When the point defect Zn$_\text{Mn}$ (6-fold site) in Mn$_2$FeS$_4$ (Cm) (on 1 of 8 sublattice sites) is calculated with HSE06 hybrid DFT, the density of states within about 0.4 eV of the Fermi level is 0.066 states/eV per atom, the spin polarisation near the Fermi level is 17.46 %, the net spin moment of the cell is 1 μB and the largest spin moment on one atom is 4.434 μB. We ran DFT (PBEsol) on the neutral point defect V$_\text{Pd}$ in NiPdPtFe$_5$ (Pmm2) (32-atom supercell) and found that its density of states within about 0.4 eV of the Fermi level is 1.016 states/eV per atom, its spin polarisation near the Fermi level is -42.84 %, its net spin moment of the cell is 58.95 μB and its largest spin moment on one atom is 2.803 μB. We ran DFT (PBEsol) on the point defect Ag$_\text{Rh}$ (site 2 of 2) in Rh$_3$Ir$_5$ (P4/mmm) (Ag doping level: 8.33%) and found that its density of states within about 0.4 eV of the Fermi level is 1.091 states/eV per atom. We ran HSE06 hybrid DFT on the point defect In$_\text{Sn}$ in Sn$_3$ZnZr$_5$ (P6$_3$/mcm) (on 1 of 12 sublattice sites) and found that its density of states within about 0.4 eV of the Fermi level is 0.600 states/eV per atom. We ran HSE06 hybrid DFT on Pd substituting for Pt (site 1 of 2) in D022 VPt3 (I4/mmm) (1 in 24) and found that its density of states within about 0.4 eV of the Fermi level is 0.583 states/eV per atom, its spin polarisation near the Fermi level is 37.53 %, its net spin moment of the cell is 9.831 μB and its largest spin moment on one atom is 1.920 μB. We ran r2SCAN meta-GGA on NbS (P-6m2) and found that its density of states within about 0.4 eV of the Fermi level is 0.582 states/eV per atom. When Y$_3$MgSr$_3$S$_8$ (R-3m) is calculated with HSE06 hybrid DFT, the density of states within about 0.4 eV of the Fermi level is 0.183 states/eV per atom. We ran DFT (PBEsol) on CuTaTi (P4/nmm) and found that its density of states within about 0.4 eV of the Fermi level is 0.896 states/eV per atom.